Calculated properties

A Ge vacancy (V(Ge)) in SnGe₇Te₈ [R3m] (Wyckoff position 3a (0, 0, 0.5)) was studied in r²SCAN+rVV10 with HSE06 band edges (remark: Its formation energy is below zero at every Fermi level, so either the crystal takes up this defect in bulk, or a competing phase that would limit it isn't listed), where its ε(0/-1) − E_v equals 0.00 eV, its E_c − ε(0/-1) equals 0.55 eV, its ε(-1/-2) − E_v equals 0.00 eV and its E_c − ε(-1/-2) equals 0.55 eV.

Ga₂CuS₄(1 1 1) surface [P-42m] (outermost layer CuGa₂, subsurface 3 S) was studied in r2SCAN, where its WF equals 5.04 eV.